DFT results

The reaction Al-O + HF → Al-F + H-O of one molecule with one Al-O bond in a-LaAlO3 (one typical site, d(Al–O) = 1.77 Å, ∠Al–O–X = 98°, 101° and 139° to this bond, attacked Al coordination 4 O, leaving O coordination 1 Al + 3 La) was studied in r2SCAN on r2SCAN+rVV10 geometries (remark: the same calculation in r2SCAN+rVV10 missed its lab check on reaction energies; a learned potential made the glass; other bonds change too; the search is unsure in glasses with a metal; the molecule falls apart with no barrier; the attacked bond doesn't fully break; includes a lasting rearrangement of the glass), where its reaction energy ΔE referenced to the isolated molecule and the bare glass, negative if favorable equals -0.10 eV.
Within r2SCAN+rVV10, the reaction Si-Si + HCl → Si-Cl + H-Si of one molecule with one Si-Si bond in amorphous SiOₓ with x = 1.5 (modelled as Si44O66) (at one 2.3 Å bond picked for a low transition state, with the attacked Si bonded to 2 O and 2 Si, and the leaving Si to 3 O and 1 Si at angles of 107°, 108° and 116° to the bond, with the molecule beside it, before it reacts) (remark: the glass is a bond-switching model) is found to have a net charge on the attacked Si by Bader partitioning of 1.73 e, a net atomic charge of the leaving Si from Bader analysis of 2.34 e, an AIM charge on the chlorine atom from the reactant molecule of -0.37 e and an AIM charge on the hydrogen atom being transferred of 0.36 e.